[r²SCAN] Li₄MgZnCd₂As₄ (space group I4̄2m): transverse speed of sound in a polycrystal = 2.888 km/s, elastic Debye temperature = 353.1 K
[r²SCAN] AcLaTl₂Te₂Se₂ (space group P2/m): transverse speed of sound in a polycrystal = 1.625 km/s, elastic Debye temperature = 161.5 K
[r²SCAN] Ca₂Ag₂CuNi₇ (space group Pm): transverse speed of sound in a polycrystal = 2.739 km/s, elastic Debye temperature = 378.9 K
[GGA-PBEsol] PtAg₃ (space group C2/m): transverse speed of sound in a polycrystal = 1.836 km/s, elastic Debye temperature = 243.9 K
[PET-OMat-S (machine-learned potential)] InGaAl8N10 (space group P4/m): transverse speed of sound in a polycrystal = 5.849 km/s, elastic Debye temperature = 922.1 K
[SevenNet-l3i5 (machine-learned potential)] Co₁₀NiPtAl₄ (space group Imm2): transverse speed of sound in a polycrystal = 2.327 km/s, elastic Debye temperature = 344.6 K
[PET-MAD-S 1.6 (machine-learned potential)] MgZnCd₃STe₄ (space group Cc): transverse speed of sound in a polycrystal = 1.734 km/s, elastic Debye temperature = 184.1 K
[GGA-PBEsol] Mg₂CdS₂Se (space group Cmc2₁): transverse speed of sound in a polycrystal = 2.183 km/s, elastic Debye temperature = 252.7 K
[MACE-MPA-0 (machine-learned potential)] Cs₂Rb₂Cd₄Sb₃As (space group I4mm): transverse speed of sound in a polycrystal = 1.351 km/s, elastic Debye temperature = 135.3 K
[MACE-MPA-0 (machine-learned potential)] Ba2SrAg12 (space group Fmmm): transverse speed of sound in a polycrystal = 1.032 km/s, elastic Debye temperature = 118.3 K
[PET-OMat-S+D3(BJ) (machine-learned potential)] Mg4Zn3CdTe8 (space group C2): transverse speed of sound in a polycrystal = 1.781 km/s, elastic Debye temperature = 188.8 K
[SevenNet-l3i5 (machine-learned potential)] Ca₂Al₂SiGeO₈F₂ (space group C2): transverse speed of sound in a polycrystal = 4.268 km/s, elastic Debye temperature = 625.6 K
[Stillinger-Weber (force field)] Zn₅Cd₃Hg₂Se₂Te₈ (space group Pm): transverse speed of sound in a polycrystal = 1.823 km/s, elastic Debye temperature = 196.2 K
[PET-OMat-S (machine-learned potential)] Ti4Nb2Ni9 (space group Cm): transverse speed of sound in a polycrystal = 2.660 km/s, elastic Debye temperature = 377.8 K
[MACE-MPA-0 (machine-learned potential)] Zn₂Hg₃Se₂Te₃ (space group Cm): transverse speed of sound in a polycrystal = 1.519 km/s, elastic Debye temperature = 160.6 K
[PET-MAD-S 1.6 (machine-learned potential)] Ba₄NaAgLi₂Te₄F₄ (space group I4̄2m): transverse speed of sound in a polycrystal = 2.006 km/s, elastic Debye temperature = 225.6 K
[PET-OMAD-S (machine-learned potential)] PtAuAg₁₀ (space group Cm): transverse speed of sound in a polycrystal = 1.859 km/s, elastic Debye temperature = 244.6 K
[MACE-MPA-0 (machine-learned potential)] Zr₅Sc₃Fe₂Co₆ (space group C2): transverse speed of sound in a polycrystal = 2.696 km/s, elastic Debye temperature = 358.1 K
[PET-OMAD-S+D3(BJ) (machine-learned potential)] Cu₄Hg₂Ge₂Te₇S (space group P1): transverse speed of sound in a polycrystal = 1.664 km/s, elastic Debye temperature = 188.3 K
[GGA-PBEsol] Ti₃Fe₅RuSi₂Ge (space group Cm): transverse speed of sound in a polycrystal = 4.328 km/s, elastic Debye temperature = 631.0 K
[PET-OMat-S (machine-learned potential)] La8Bi2Sb3AsTe2 (space group P-1): transverse speed of sound in a polycrystal = 2.023 km/s, elastic Debye temperature = 205.8 K
[PET-OMat-S (machine-learned potential)] Co₂NiPt₃Si₆ (space group Pm): transverse speed of sound in a polycrystal = 2.608 km/s, elastic Debye temperature = 369.6 K
[PET-OMat-S (machine-learned potential)] Fe₃Pb₂Ge (space group P6̄m2): transverse speed of sound in a polycrystal = 1.905 km/s, elastic Debye temperature = 240.5 K
[PET-MAD-S 1.6 (machine-learned potential)] Sc4SbP2S (space group Cmmm): transverse speed of sound in a polycrystal = 3.874 km/s, elastic Debye temperature = 468.7 K
[GGA-PBEsol] ScMnGe (space group I4/mmm): transverse speed of sound in a polycrystal = 3.358 km/s, elastic Debye temperature = 441.1 K
[SevenNet-0 (machine-learned potential)] Ti4Au4Al3In (space group Imm2): transverse speed of sound in a polycrystal = 1.726 km/s, elastic Debye temperature = 226.6 K
[GGA-PBEsol] RbK₂TiCl₆ (space group R3̄): transverse speed of sound in a polycrystal = 1.603 km/s, elastic Debye temperature = 172.0 K
[EAM (force field)] Co₂NiPd₂Pt₅Cu₆ (space group P1): transverse speed of sound in a polycrystal = 1.927 km/s, elastic Debye temperature = 274.4 K
[PET-OMat-S (machine-learned potential)] V₆Cu₃Ag (space group Amm2): transverse speed of sound in a polycrystal = 2.597 km/s, elastic Debye temperature = 365.7 K
[PET-OMat-S (machine-learned potential)] Ti₂V₁₀Cr₃Mo (space group Pmmm): transverse speed of sound in a polycrystal = 1.593 km/s, elastic Debye temperature = 226.9 K
[Stillinger-Weber (force field)] ZnHg₄SeTe₄ (space group P1): transverse speed of sound in a polycrystal = 1.449 km/s, elastic Debye temperature = 153.7 K
[EAM (force field)] Cu₄Pd₂Co₈NiPt (space group I4/mmm) (remark: doubtful: it relaxed to a cell whose proportions differ from the given one's by over 8%): transverse speed of sound in a polycrystal = 2.321 km/s, elastic Debye temperature = 340.0 K